Calculated properties

crystal; symmetry; method; magnetic moment per atom [μB per atom]
NpGe3; Pm-3m; r2SCAN; 0.00
trigonal magnesium tantalate; P321; r2SCAN; 0.00
triclinic Cs4Sc4SbP7S28; P1; HSEsol; 0.00
monoclinic Sr3Cu2Ga3; C2/m; r2SCAN; 0.00
triclinic LuBi15Nb16O64; P1; r2SCAN; 0.00
tetragonal BaVN2; P4/nmm; r2SCAN; 0.00
triclinic Ag16Zn8MoSi7O32; P1; r2SCAN; 0.00
orthorhombic La6PtAg5; Cmmm; r2SCAN; 0.00